DFT results

With AM05, we obtain for rock-salt BaO [Fm-3m] (+4.5% shear strain between [001] and [110]) (remark: doubtful) a hole effective mass (harmonic mean over directions) of 0.996 m_e.